Formula, System, Functional, Remark, Formation energy in charge state 0 [eV]
substitutional N at the O site in a-InGaZnO with In:Ga:Zn = 5:1:6, "at an O site originally bonded to Zn at 1.94 Å, Zn at 1.97 Å, Zn at 2.03 Å, In at 2.10 Å, Fermi level at the conduction band minimum, against ½N2 and ½O2", HISS, "a learned potential made the glass; not checked against measurements, and a related check on crystals missed; a single hole may be bound too weakly; one site in one model", 5.13